one Au atom adsorbed on the Cu(100) slab with an applied equibiaxial tensile strain of 3% | transition-state theory on PBEsol with r²SCAN+rVV10's prefactor (remark: not checked against measurements; the prefactor is assumed, and may be tenfold off) | rate per path of the adatom exchange mechanism with a surface-layer atom at 25 °C: 9.0 s⁻¹ | rate per path of the adatom exchange mechanism with a surface-layer atom at 100 °C: 1700 s⁻¹ | rate per path of the adatom exchange mechanism with a surface-layer atom at 250 °C: 700000 s⁻¹ | rate per path of the adatom exchange mechanism with a surface-layer atom at 400 °C: 1.9e+07 s⁻¹